Simulation summary

amorphous In-Ga-Zn oxide (In:Ga:Zn = 5:1:6), H atom (neighbours Ga at 1.55 Å (which has 3 O); nearest O at 2.59 and 2.76 Å) at an O vacancy holding two H (charge 0; as one H on metal and a hydroxyl; the missing O was bonded to 2 In and 1 Ga; nearest metals Ga at 1.9 Å, In at 2.3 Å, In at 2.5 Å, Zn at 3.2 Å and Zn at 3.8 Å) by HSE06 on r2SCAN geometries (remark: such values missed their lab check, which had only other elements; a learned potential made the glass; it may ionize in a larger cell) => ²H QCC (C_Q) 0.079 MHz, electric field gradient asymmetry parameter 0.10
amorphous SiO_x network with stoichiometry x = 1.5 (represented by Si44O66), reaction Si-Si + HCl → Si-Cl + H-Si of one molecule with one Si-Si bond, at one 2.3 Å bond selected for low transition-state energy, attacked Si coordinated by 2 O and 2 Si, leaving Si by 3 O and 1 Si, its other bonds at 107°, 108° and 116° to the breaking bond by rev-vdW-DF2 on r2SCAN+rVV10 geometries (remark: barely checked against measurements; the glass is a bond-switching model; other bonds change too; probably about 0.2 eV too low, to judge by coupled cluster on molecules) => TS energy (relative to the isolated molecule and bare glass) 0.76 eV, activation barrier ΔE‡ referenced to the molecule's most stable precursor state at the bond 1.12 eV
bare GaN(10-10), etch step (*N)2(*NH)GaBr → the surface without it + GaBr(g) (GaBr leaving; once the site has reacted with 1 HBr), 0.99 nm² cell by RPBE//r2SCAN+rVV10 (remark: not checked against measurements; a higher saddle may lie on the way; a spin crossing wasn't calculated; it's only for a move to another site; the saddle covers only part of the step; the saddle may be that of another motion) => Ea 2.84 eV, reverse barrier from the adsorbed products 0.16 eV, overall activation barrier including desorption (largest uphill energy difference from any state to a later one) 4.88 eV
non-crystalline SiC hydrogenated to 42 at.% H (cell formula Si40C44H60), reaction Si-CH3 + H2S → Si-SH + CH4 of one molecule with one Si-CH3 bond, one representative site: d(Si–C) = 1.86 Å, attacked Si neighbors 4 C, leaving C neighbors 3 H + 1 Si, ∠Si–C–X = 107°, 113°, 114° from this bond by r2SCAN+rVV10 (remark: this method missed its lab check on reaction energies; the glass is a bond-switching model) => E_products − E_reactants (free molecule and empty glass as reactants, byproduct removed to the gas phase) -0.87 eV
pristine tantalum (110) substrate, surface Ta atom (bonded to 10 Ta, and to O of the adsorbate; 0.1 Å above the adsorbate-free surface's top heavy atom; one of 2 alike) beside intact adsorbed EtOH, coverage = 0.81/nm2 by RPBE ΔSCF on r2SCAN+rVV10 geometries (remark: at best metastable, as a reacted form is lower) => Ta 4f7/2 BE (vs. EF, one-point calibration to experiment) 22.06 eV, binding energy offset of the tantalum 4f7/2 photoemission peak from the substrate's own peak 0.49 eV
θ-Al2O3 in C2/m, Ni interstitial migration, path: the lowest for long-range travel along one line, charge 0 by HSE06 (remark: not checked against measurements) => migration barrier Em 0.48 eV, activation volume for migration (positive when the barrier increases with pressure) -0.9 Å³, dE_m/dε for in-plane biaxial strain, (001) plane (ε > 0 in tension) 35 meV/%, strain coefficient of the migration energy under uniaxial tension along [100] -4 meV/%
cristobalite-like GeSe2 in I-42d, Pt-for-Ge substitution by G0W0 from r2SCAN + r2SCAN+rVV10 relaxation energies (remark: spin-orbit coupling matters here, and is left out; less sure for a partly filled d or f shell; not converged with the cell's size; not checked against measurements) => (-1/-2) CTL above the VBM 1.94 eV, (-2/-3) CTL above the VBM 2.50 eV
an adlayer of CH3CH(CH2)CH3 on Al-terminated Ni2Al3(10-11), 1.21 nm² cell by RPBE//rev-vdW-DF2 (remark: not checked against measurements; a forced packing, past saturation) => mean formation energy per adsorbate at 5.8 per nm², against CH4(g) and H2(g) 4.17 eV, mean formation energy per adsorbate at 6.6 per nm², against CH4(g) and H2(g) 4.92 eV, mean formation energy per adsorbate at 8.3 per nm², against CH4(g) and H2(g) 7.08 eV
dissociation of adsorbed Al(CH3O)(CH3) into adsorbed Al(CH3O) and CH3 on the Al-terminated (110) surface of D0₂₃ ZrAl3 by r2SCAN+rVV10//rev-vdW-DF2 (remark: the same calculation in rev-vdW-DF2 missed its lab check) => reaction barrier measured from the adsorbed reactant 0.94 eV
tetragonal polymorph of Hf0.5Zr0.5O2 (P42/nmc) with tin replacing 6.25% of the host cations, epitaxially strained to the (001) plane of the polar phase at 0% biaxial strain, in its own lowest-energy orientation, single Hf15Zr15Sn2O64 SQS by HSE06 on r2SCAN+rVV10 geometries (remark: not checked against measurements) => offset of the highest occupied level from that of the polar Pca2_1 film, aligned at the anions -0.15 eV, lowest unoccupied level relative to that of the polar Pca21 film, aligned at the anions 0.25 eV
the reaction SiH4* + I* → SiH3* + HI* on Si-terminated Mo5Si3(110) by rev-vdW-DF2 (remark: not checked against measurements) => energy change of the surface reaction, each species adsorbed on its own 1.27 eV
AlSc in Pm-3m, free-standing (110) slab, 3.1 nm thick,, number of atomic layers N = 13 by r2SCAN (remark: this method missed its lab check on elements' work functions) => electron work function 3.64 eV